Simulation summary

r2SCAN meta-GGA gives Se_Te (site 1 of 3) in Cd2Hg2STe3 [Pmm2, orthorhombic] (substituted fraction x = 1/12) an a-axis lattice constant of 4.525 Å, a lattice parameter b of 4.525 Å, a c-axis length of 12.64 Å, an average nearest-neighbor distance at the 4-coordinate dopant site of 2.695 Å and an atomic volume change ΔΩ/Ω0 of -1.145 %.
r2SCAN meta-GGA gives vanadium substituting for iron in Fe3Te8 [R-3, rhombohedral] (substituted fraction x = 1/9) an a-axis lattice constant of 9.267 Å, a c-axis length of 11.09 Å, an average nearest-neighbor distance at the 6-coordinate dopant site of 2.755 Å and an atomic volume change ΔΩ/Ω0 of 1.488 %.
r2SCAN meta-GGA gives Al substituting for Si (next to 4 Si) in SnGe2Si5 [I-42m] (1 in 25) an a-axis lattice constant of 5.649 Å, a c-axis length of 11.29 Å, an average nearest-neighbor distance at the 4-coordinate dopant site of 2.428 Å and an atomic volume change ΔΩ/Ω0 of 0.745 %.
r2SCAN meta-GGA predicts that vanadium substituting for niobium in NbRhCu4 [F-43m, cubic] (substituted fraction x = 1/4) has an a-axis lattice constant of 6.704 Å, an average nearest-neighbor distance at the 16-coordinate dopant site of 2.796 Å and an atomic volume change ΔΩ/Ω0 of -1.027 %.
r2SCAN meta-GGA gives Si7C3Ge4 [Cm, monoclinic] an a-axis lattice constant of 11.78 Å, a lattice parameter b of 3.531 Å and a c-axis length of 10.73 Å.
r2SCAN meta-GGA predicts that Ni2As [Fm-3m, cubic] has an a-axis lattice constant of 5.421 Å.
HSE06 hybrid DFT gives BaAl2S2Se2 [Cccm, orthorhombic] an a-axis lattice constant of 6.084 Å, a lattice parameter b of 11.31 Å and a c-axis length of 11.24 Å.
r2SCAN meta-GGA gives Mn_Fe in KLaFe2O6 [P4/mmm, tetragonal] (substituted fraction x = 1/8) an a-axis lattice constant of 3.843 Å, a c-axis length of 7.652 Å, an average nearest-neighbor distance at the 6-coordinate dopant site of 1.922 Å and an atomic volume change ΔΩ/Ω0 of -0.091 %.
r2SCAN meta-GGA predicts that YScNb2Ge2 [P4mm, tetragonal] has an a-axis lattice constant of 3.978 Å and a c-axis length of 7.644 Å.
DFT (PBEsol) predicts that Sr_K in Rb4K2Fe2O5 [Cm, monoclinic] (substituted fraction x = 1/4) has an a-axis lattice constant of 6.901 Å, a lattice parameter b of 11.33 Å, a c-axis length of 6.844 Å, an average nearest-neighbor distance at the 4-coordinate dopant site of 2.407 Å and an atomic volume change ΔΩ/Ω0 of -1.145 %.
r2SCAN meta-GGA gives SrAu4Zn6 [P-6m2, hexagonal] an a-axis lattice constant of 7.351 Å and a c-axis length of 4.269 Å.
r2SCAN+rVV10 predicts that Pb_Tl in Tl2ZrBr6 [R-3, rhombohedral] (substituted fraction x = 1/8) has an a-axis lattice constant of 7.426 Å, a c-axis length of 18.00 Å, an average nearest-neighbor distance at the 9-coordinate dopant site of 3.477 Å and an atomic volume change ΔΩ/Ω0 of 0.328 %.
r2SCAN meta-GGA gives Au_Ru in Nb6MoRu [I4/mmm, tetragonal] (substituted fraction x = 1/4) an a-axis lattice constant of 4.583 Å, a c-axis length of 13.11 Å, an average nearest-neighbor distance at the 8-coordinate dopant site of 2.844 Å and an atomic volume change ΔΩ/Ω0 of 0.818 %.
r2SCAN meta-GGA gives Mn substituting for Ge in Cd2GeAs4 [Pnma] (1 in 4) an a-axis lattice constant of 7.301 Å, a lattice parameter b of 7.513 Å, a c-axis length of 12.60 Å, an average nearest-neighbor distance at the 4-coordinate dopant site of 2.474 Å and an atomic volume change ΔΩ/Ω0 of -0.472 %.
r2SCAN meta-GGA gives Si_Ga in theta-CuGa2 (25% Si doping) an a-axis lattice constant of 2.820 Å, a c-axis length of 5.652 Å, an average nearest-neighbor distance at the 9-coordinate dopant site of 2.630 Å and an atomic volume change ΔΩ/Ω0 of -1.293 %.
r2SCAN meta-GGA predicts that SnSi3C [R3m, rhombohedral] has an a-axis lattice constant of 3.715 Å, a c-axis length of 46.57 Å, a density of 3.849 g/cm^3, a mean nearest-neighbour (NN) spacing of 2.189 Å and a minimum distance between any two atoms of 1.893 Å.
r2SCAN meta-GGA predicts that Ag_Zn in Be3ZnSe4 [P-43m, cubic] (substituted fraction x = 1/8) has an a-axis lattice constant of 5.302 Å, an average nearest-neighbor distance at the 4-coordinate dopant site of 2.521 Å and an atomic volume change ΔΩ/Ω0 of 0.529 %.
r2SCAN meta-GGA gives Zr2Ni3Sn2 [R3m] an a-axis lattice constant of 4.374 Å and a c-axis length of 21.55 Å.
r2SCAN meta-GGA gives Rb_Cs in CsAuNH3 [C2/c, monoclinic] (substituted fraction x = 1/8) an a-axis lattice constant of 7.600 Å, a lattice parameter b of 6.975 Å, a c-axis length of 16.55 Å, an average nearest-neighbor distance at the 14-coordinate dopant site of 3.359 Å and an atomic volume change ΔΩ/Ω0 of -1.140 %.
r2SCAN+rVV10 predicts that CoSb2F12 [P-1] has an a-axis lattice constant of 4.943 Å, a lattice parameter b of 5.355 Å, a c-axis length of 8.512 Å, a density of 4.605 g/cm^3, a mean nearest-neighbour (NN) spacing of 1.905 Å and an average layer spacing d_avg of 8.121 Å.
r2SCAN meta-GGA predicts that FeRhS4 [P2_1/c, monoclinic] has an a-axis lattice constant of 5.550 Å, a lattice parameter b of 5.548 Å and a c-axis length of 5.547 Å.
HSE06 hybrid DFT gives Fe substituting for Mg in MgAl2O4 [I41/amd] (1 in 4) an a-axis lattice constant of 5.739 Å, a c-axis length of 8.057 Å, an average nearest-neighbor distance at the 4-coordinate dopant site of 1.971 Å and an atomic volume change ΔΩ/Ω0 of 0.654 %.
r2SCAN meta-GGA gives InCu3O2 [Cmce] an a-axis lattice constant of 5.898 Å, a lattice parameter b of 7.305 Å, a c-axis length of 8.830 Å, a density of 5.892 g/cm^3, a mean nearest-neighbour (NN) spacing of 1.938 Å and a minimum distance between any two atoms of 1.825 Å.
r2SCAN meta-GGA gives FeIr2 [C2/m, monoclinic] (remark: not the ground state) an a-axis lattice constant of 9.850 Å, a lattice parameter b of 2.707 Å, a c-axis length of 6.376 Å, a density of 17.84 g/cm^3, a mean nearest-neighbour (NN) spacing of 2.646 Å and a β (conventional cell) of 105.4 degrees.